Computed values

Pd in place of one Ir atom in the top plane of the Ir(111) surface by RPBE on rescaled rev-vdW-DF2 geometries (remark: the same calculation in rev-vdW-DF2 missed its lab check on pure metals) → reaction energy ΔE for host + Pd(s) → Pd-substituted host + Ir(s) -0.16 eV, segregation energy E_seg with respect to the same type of site at a depth of 4.4 Å (negative if this site is favoured) -0.60 eV
Ru in place of one Rh atom in the top plane of the stepped Rh(211) surface by BEEF-vdW on rescaled rev-vdW-DF2 geometries (remark: the same calculation in rev-vdW-DF2 missed its lab check on pure metals) → reaction energy ΔE for host + Ru(s) → Ru-substituted host + Rh(s) 0.55 eV, segregation energy E_seg with respect to the same type of site at a depth of 4.5 Å (negative if this site is favoured) 0.49 eV